Computed values

Task: estimate the harmonic transition-state theory on r²SCAN+rVV10//rev-vdW-DF2 result for the reaction Ru(cymene)(chd)* → Ru(chd)* + cymene* on Ru(10-11) (chd: 1,3-cyclohexadiene, cymene: p-cymene) (remark: the same calculation in rev-vdW-DF2 missed its lab check on barriers; an adsorbate's ring lies on the surface, and has nearly left its metal; the program warned about an electronic state; the path may rise further; only an estimate, as no saddle converged).
Answer: log10 of the backward rate constant in s⁻¹ (300 °C, per site at unit coverages) -31.5

Task: estimate the harmonic transition-state theory on r²SCAN+rVV10//rev-vdW-DF2 result for the reaction MoF6* + B* → MoF5* + BF* on Mo(110) precovered with 23.2 B per nm² (1.12 nm² cell) (remark: the same calculation in rev-vdW-DF2 missed its lab check on clean surfaces' barriers; a ligand has nearly left the adsorbed molecule; the path's real top is probably higher; only an estimate, as no saddle converged).
Answer: log10 of the backward rate constant in s⁻¹ (300 °C, per site at unit coverages) -1.9

Q: What does harmonic transition-state theory on rev-vdW-DF2 give for the reaction Ir(EtCp)(cod)* + H* → Ir(cod)* + EtCpH* on Ir(211) (EtCpH: 1-ethylcyclopentadiene, cod: 1,5-cyclooctadiene) (remark: this method missed its lab check on barriers; the saddle is only one stage's, and another may be higher; the barrier may be far too high, as the path may not begin at the reactant's lowest pose; DFT didn't follow the whole path)?
A: The log10 of the backward rate constant in s⁻¹ (300 °C, per site at unit coverages) is -11.4.

Task: estimate the harmonic transition-state theory on rev-vdW-DF2 result for the reaction Rh(cyclo[CCHCHCHCH])(CH2CHCHCH2)* → Rh(CH2CHCHCH2)* + cyclo[CCHCHCHCH]* on Rh(100) (remark: this method missed its lab check on barriers).
Answer: log10 of the backward rate constant in s⁻¹ (300 °C, per site at unit coverages) 11.8

Task: estimate the harmonic transition-state theory on optB88-vdW//rev-vdW-DF2 result for SiH3CH3* → CH3* + SiH3* on I-precovered, Si-terminated NbSi2(10-12) (5.2 I/nm²) (surface cell area 1.53 nm²) (remark: the same calculation in rev-vdW-DF2 missed its lab check on clean surfaces' barriers; the layer rearranges into a higher form than its reference, and a lower one may exist; an adsorbed state may be short-lived; the surface itself rearranges; a lower path, on which other bonds change too, may exist).
Answer: log10 of the backward rate constant in s⁻¹ (300 °C, per site at unit coverages) -11.7

Q: What does harmonic transition-state theory on RPBE//rev-vdW-DF2 give for loss of a C atom from CCCC* to the Al/Co-terminated CoAl(110) surface, leaving CCC* + C* (remark: the program warned about an electronic state)?
A: The log10 of the backward rate constant in s⁻¹ (300 °C, per site at unit coverages) is -0.9.

Q: What does harmonic transition-state theory on optB88-vdW//rev-vdW-DF2 give for the reaction NH3* + F* → NH2* + HF* on Al/Cu-terminated θ-CuAl2(101) (remark: the same calculation in rev-vdW-DF2 missed its lab check on barriers)?
A: The log10 of the backward rate constant in s⁻¹ (300 °C, per site at unit coverages) is 11.2.